First-principles data

When Au2S (Pn-3m) is calculated with GGA-PBEsol, the lowest Γ-point phonon frequency excluding acoustic modes (imaginary reported as negative) is 18.21 cm^-1. When Ag2GaGeSr (Imm2, no. 44) is calculated with GGA-PBEsol, the lowest Γ-point phonon frequency excluding acoustic modes (imaginary reported as negative) is 46.14 cm^-1.